Computed values

Crystal & Symmetry & Case & Theory & Specific surface energy [J m⁻²] \\
\hline
Ni$_{2}$MgBa (102) surface & Pmma & - & r2SCAN & 0.5 \\
potassium hexafluorohafnate (111) surface & C2/c & - & r2SCAN+rVV10 & 0.4 \\
MoSc$_{2}$O$_{6}$ (10$\bar{1}$0) surface & P321 & - & r2SCAN & 1.1 \\
Pd$_{4}$Ca$_{2}$As$_{3}$ (114) surface & I$\bar{4}$m2 & - & PBEsol & 0.9 \\
GaCo$_{3}$Fe$_{2}$ (11$\bar{2}$0) surface & P$\bar{3}$m1 & - & r2SCAN & 2.4 \\
GaPdZr$_{4}$ (112) surface & I422 & - & r2SCAN & 1.8 \\
Ni$_{5}$ThSi$_{3}$ (301) surface & Pnma & spin-unpolarized & r2SCAN & 1.9 \\
Cs3HTe2 & P21/c & (001) surface & r2SCAN+rVV10 & 0.2 \\